DFT results

MACE-MPA-0 (machine-learned potential) predicts that LiCrS2 [C2/m] has an enthalpy of formation of -0.99 eV atom⁻¹.

DFT (PBE) gives Sc2YN3 [P-3m1] (+2% uniaxial strain along [0001]) a strain energy Es of 5.255 meV atom⁻¹ and a uniaxial stress (tension positive) of 6.937 GPa.

WC predicts that a 2D form of NbTeSe has a mean density of states in a window of roughly ±0.2 eV centred on EF of 1.035 states/eV per atom.

WC gives AlW4S8 [F-43m] (remark: doubtful: it includes the strain energy of another functional's geometry) an enthalpy of formation of -0.84 eV atom⁻¹.

DFT (PBE) gives ordered Mg2BiBr0.5Cl0.5 [P2/m] (remark: doubtful: the cells may differ in a second way, such as a distortion that only some of them made, so their differences needn't come from the stated change) a hole effective mass mh* harmonically averaged over directions of 0.111 m₀, an arithmetic mean of the Voigt and Reuss shear moduli of 9.16 GPa and a Young's modulus (Voigt–Reuss–Hill average) of 25.08 GPa.

DFT (PBEsol) gives Mn2LaGe2 [I4/mmm] (no spin) a mean density of states in a window of roughly ±0.4 eV centred on EF of 1.421 states/eV per atom and an energy difference ΔE with respect to the ferromagnetically initialised state of 300.7 meV per Mn atom.

Stillinger-Weber (force field) gives ordered ZnSe0.4Te0.6 [I-4m2] (remark: without LO-TO splitting) a highest phonon wavenumber at q = 0 (without LO–TO splitting) of 310 1/cm.

PBE+U gives Fe2CrF9 [P-3m1] a V/N of 14.7 Å3/atom.